Computed values

LiCu3 (space group I4/mmm), neutral copper-site vacancy (site 2 of 2), 32-atom cell; PBE; density of states within about 0.4 eV of the Fermi level 0.323 states/eV per atom
HfTi2VO8 (space group P-1); PBEsol (remark: doubtful); density of states within about 0.4 eV of the Fermi level 0.281 states/eV per atom; spin polarisation near the Fermi level 92.61 %
Li2Pd4ZnSn (space group R-3m), neutral Pd-on-Zn antisite, 32-atom cell; PBEsol; density of states within about 0.4 eV of the Fermi level 0.365 states/eV per atom
beta-Ag2Te (space group P21/c); PBEsol; density of states within about 0.4 eV of the Fermi level 0.140 states/eV per atom
W2C (space group Pbcn), neutral carbon-site vacancy, 24-atom cell; PBEsol; density of states within about 0.4 eV of the Fermi level 0.478 states/eV per atom
CoFe (space group P21/m); r2SCAN; density of states within about 0.4 eV of the Fermi level 0.550 states/eV per atom; spin polarisation near the Fermi level -53.14 %; largest spin moment on one atom 2.889 μB [experimental value: CoFe (Pm-3m): ordered moment 2.8 μB (for Fe, ordered alloy, approximate, neutron diffraction and magnetization)]
Ta3CN2 (space group Cm); PBEsol; density of states within about 0.4 eV of the Fermi level 0.405 states/eV per atom
HfOTe (space group P3m1); r2SCAN (remark: doubtful: the average over energy may be far from the value at the Fermi level itself, and can even change the other way); density of states within about 0.4 eV of the Fermi level 0.315 states/eV per atom
Mn2Co2N (space group Cmmm), carbon-on-nitrogen substitution, 1 in 5; r2SCAN; density of states within about 0.4 eV of the Fermi level 0.570 states/eV per atom; spin polarisation near the Fermi level -14.15 %; net spin moment of the cell 39.75 μB; largest spin moment on one atom 2.528 μB
TiTaC2 (space group R-3m); vdW-DF-C09; density of states within about 0.4 eV of the Fermi level 0.289 states/eV per atom
LiAg2Ga (space group Fm-3m); PBE (remark: doubtful: the k-mesh, or the interpolation on it, may be too coarse); density of states within about 0.4 eV of the Fermi level 0.254 states/eV per atom
MnP-type NiSi; PBEsol; density of states within about 0.4 eV of the Fermi level 0.266 states/eV per atom